DFT results

Calculations on Sb substituting for S in Ti2S3 (R-3) (1 in 18) with PBEsol yield a density of states within about 0.4 eV of the Fermi level of 0.603 states/eV per atom.

Calculations on a film with its surfaces parallel to the (10-10) planes of ScZr2Zn6 (approximately 13 Å in thickness, {11-20}-oriented with respect to the parent hexagonal axes) with PBEsol yield a density of states within about 0.2 eV of the Fermi level of 0.983 states/eV per atom.

Calculations on a neutral F vacancy in Cs2KMoF6 (Fm-3m, no. 225) (supercell size: 30 atoms) with HSE06 yield a calculated widest gap near the Fermi level of 2.035 eV, a calculated gap between filled and empty levels of 2.035 eV, a net spin moment of the cell of 10 μB and a largest spin moment on one atom of 2.243 μB.

Calculations on the (11-20) surface of Mg3Au2Ag2 (R-3m, no. 166) (film thickness 9.2 Å) with r2SCAN+SOC yield a work function of 4.2 eV.

With PBEsol, we obtain for Rb2KTcO4 (I-4, no. 82) a shear modulus (Hill average) of 11.64 GPa, a Young's modulus (Hill average) of 31.05 GPa, an elastic constant C11 of 74.85 GPa, an elastic constant C12 of 25.30 GPa and an elastic constant C13 of 22.80 GPa.

With HSE06, we obtain for MgRuO3 (P6322, no. 182) a calculated band gap of 0.0 eV.

Calculations on Sn replacing Ti (site 1 of 2) in Ti4BiN2S (P-6m2, no. 187) (1 of 16 replaced) with HSE06 yield a density of states within about 0.4 eV of the Fermi level of 0.370 states/eV per atom.

With r2SCAN, we obtain for the (10-10) surface of NaICl2 (P63/mmc, no. 194) (film thickness 7.6 Å) a surface energy of 0.1 J/m².